First-principles data

Within r²SCAN, monoclinic Nd2CuSnO6 [P21/m] (remark: the crystal is unstable) is found to have an energy cost of O2 loss of 1.99 eV per molecule.
Within r²SCAN, orthorhombic NiGaAlO4 [Imma] is found to have an energy cost of O2 loss of 5.19 eV per molecule and a weight fraction released as O2 in the first step of 3.6 %.
Within r2SCAN+U, orthorhombic CrUO4 [Pbcn] is found to have an energy cost of O2 loss of 5.07 eV per molecule and a weight fraction released as O2 in the first step of 2.3 %.
monoclinic La5Sn2O12 [C2/m] was studied in r²SCAN (remark: the crystal is unstable), where its energy cost of O2 loss equals -3.98 eV per molecule.